Calculated properties

With HSE06 on r2SCAN geometries, we obtain for a Zn atom (bonded to 3 O; 3.45 Å from the defect) at interstitial H (charge -1; as H on metal; nearest metals In at 1.9 Å, In at 2.1 Å, Ga at 3.1 Å, Zn at 3.3 Å and Zn at 3.5 Å) in low-density a-InGaZnO4 (ρ = 5.24 g/cm³) (remark: such values missed their lab check; a learned potential made the glass; usually not the lowest form at this charge) a ⁶⁷Zn quadrupolar coupling constant C_Q of 54.2 MHz.